Computed values

## Al4 Co2 Cu1 Pt1 (R-3m)
PET-OMat-S (machine-learned potential) results
remark: without LO-TO splitting
highest phonon wavenumber at q = 0 (without LO–TO splitting): 325 cm^-1

## C18H4Cl4As4S4 (P-1), ε = +3% along [001], all other strain components zero
rVV10 results
strain energy per atom: 2.660 meV per atom
σ_uniaxial (tensile > 0): 1.623 GPa

## HfZrSbP (P-6m2), on the lattice of HfZrAsP
DFT-r2SCAN results
bulk modulus: 178 GPa

## Au1 Bi1 Sn2 (P2_1/m)
WC results
DOS within ~0.2 eV of E_F: 0.501 states/eV per atom

## Ir1 Pd3 Y2 (R-3m)
r²SCAN+rVV10 results
E_form: -0.8 eV atom⁻¹

## Au2 Bi1 Sn1 (P3m1)
DFT-r2SCAN results
unit-cell edge length a: 4.478 Å
c-axis lattice parameter: 22.55 Å
crystallographic density D_x: 12.24 g/cc
mean nearest-neighbor separation: 2.862 Å

## AuNiP (P4/nmm)
DFT-PBEsol results
remark: doubtful: the cell is unstable against strain in DFT
elastic tensor component C11: 175.1 GPa
elastic tensor component C12: 128.3 GPa
elastic tensor component C13: 142.4 GPa
elastic tensor component C33: 270.5 GPa
elastic tensor component C44: -40.32 GPa

## Cd2 Hf1 O6 Ti1 (R3)
DFT-HSE06 results
calculated bandgap energy: 4.7 eV

## La2 O4 Rb1 Tl1 (P-6m2)
DFT-PBEsol results
remark: doubtful
CBM effective mass: 1.93 m_e

## Br1 Cs1 I1 (C2/m), C2/m-type order, 50% pairs of dissimilar atoms
DFT-PBEsol results
energy per atom referenced to the Cm-ordered phase with 100% unlike pairs: -46.64 meV per atom

## CTe2 (Pbcn), at 0.5 GPa
DFT (LDA) results
CBM effective mass: 0.45 m_e

## Al2 C2 Nb1 Zr3 (P-6m2)
DFT-PBEsol results
volume: 16 Å³/atom

## scandium antimonide (ScSb) (P6_3/mmc), NiAs-type starting geometry
DFT-r2SCAN results
longitudinal acoustic velocity (polycrystalline average): 4.913 km s⁻¹
polycrystalline shear wave velocity: 2.862 km s⁻¹
Debye temperature from elastic constants: 319.1 K

## O2 Pr2 Zr1 (I4/mmm)
DFT-r2SCAN results
remark: doubtful: it relaxed to a cell whose proportions differ from the given one's by over 8%
E_form: -2.1 eV atom⁻¹

## Cr9 W4 (R-3m), (0001)-plane biaxial strain: -1.6%
r²SCAN+rVV10 results
volume: 13 Å³/atom

## Al3 Rh1 (P6_3/mmc)
DFT-r2SCAN results
volume: 15 Å³/atom

## Co1 Sc2 Sn1 (P4/mmm)
MACE-MPA-0 (machine-learned potential) results
Hill shear modulus: 36.95 GPa
Young's modulus (Voigt–Reuss–Hill average): 96.54 GPa
elastic tensor component C11: 154.4 GPa
elastic tensor component C12: 33.83 GPa
elastic tensor component C13: 63.66 GPa
elastic tensor component C33: 117.4 GPa

## Cd1 Cs1 Fe1 H6 Rb1 (P3m1)
DFT-HSE06 results
elastic tensor component C33: 136.8 GPa
elastic tensor component C44: 6.59 GPa
Poisson's ratio from the Hill-averaged bulk and shear moduli: 0.257
longitudinal acoustic velocity (polycrystalline average): 3.241 km s⁻¹
polycrystalline shear wave velocity: 1.853 km s⁻¹
Debye temperature from elastic constants: 240.4 K

## Mn1 Pb4 Se2 Te3 (I4mm), (001)-plane biaxial strain: +2.4%
DFT-HSE06 results
remark: not the ground state
magnetization M: 0.5 μB per atom

## Hf2S (P63/mmc), +0.75% shear strain between [0001] and [11-20]
BLYP results
calculated bandgap energy: 0.0 eV

## ZrMo3S8 (Imm2)
r²SCAN+rVV10 results
remark: doubtful: the average over energy may be far from the value at the Fermi level itself, and can even change the other way
DOS within ~0.4 eV of E_F: 0.265 states/eV per atom

## Al1 Ir1 U1 (P-62m)
DFT-HSE06 results
calculated bandgap energy: 0.0 eV

## Ti2PtAl3 (Cmmm), +3% shear strain between [100] and [010]
DFT-r2SCAN results
DOS within ~0.2 eV of E_F: 0.614 states/eV per atom
strain energy per atom: 4.401 meV per atom
shear stress component: 3.070 GPa

## Ge4SeTe3 (Pm), -1.6% uniaxial strain along [100]
rev-vdW-DF2 results
orientationally averaged effective hole mass (harmonic average): 0.127 m_e
strain energy per atom: 0.946 meV per atom
σ_uniaxial (tensile > 0): -0.691 GPa

## zircon-type gadolinium vanadate, +1.5% uniaxial deformation along [110]
DFT-r2SCAN results
magnetization M: 1.2 μB per atom

## CaSn2Te3 (P-3m1)
DFT-PBEsol results
orientationally averaged effective hole mass (harmonic average): 0.121 m_e
Hill shear modulus: 26.36 GPa
Young's modulus (Voigt–Reuss–Hill average): 66.11 GPa
elastic tensor component C11: 77.35 GPa
elastic tensor component C12: 20.85 GPa

## Cu1 Sn1 U1 (P6_3/mmc), (0001)-plane biaxial strain: +2%
DFT-r2SCAN results
DOS within ~0.2 eV of E_F: 0.847 states/eV per atom
near-E_F spin polarization: 33.65 %
largest local magnetic moment (spin contribution): 2.510 μB
strain energy per atom: 8.086 meV per atom
mean in-plane stress σ_∥ (positive = tensile): 3.327 GPa

## chromium titanium aluminum carbide (TiCr2AlC2) (P6_3/mmc)
DFT-PBEsol results
E_form: -0.5 eV atom⁻¹

## Sb4 Sn1 Te7 (P-3m1)
r²SCAN+rVV10 results
volume: 33 Å³/atom

## Nb2VSiGe5 (C2)
MVS results
DOS within ~0.2 eV of E_F: 0.410 states/eV per atom

## Hg5Se4Te (R3m), -3% biaxial strain in the (0001) plane
PET-MAD-S 1.6 (machine-learned potential) results
strain energy per atom: 12.72 meV per atom
mean in-plane stress σ_∥ (positive = tensile): -2.171 GPa

## Pb2ZrSnO6 (Pmm2), +2% biaxial strain in the (001) plane, other dimensions held
DD-RSH-CAM results
remark: doubtful: the k-points may have missed a band edge, or a crossing of bands
calculated bandgap energy: 4.5 eV